Calculated properties

1. monoclinic ZnMnF₄(010) surface [P2₁/c, monoclinic], 4.8 Å film: r²SCAN (remark: not the ground state) electron affinity (EA) 3.9 eV
2. orthorhombic Pd₃K₂Te₄(001) surface [Fmmm, orthorhombic], 13.5 Å film: r²SCAN electron affinity (EA) 3.1 eV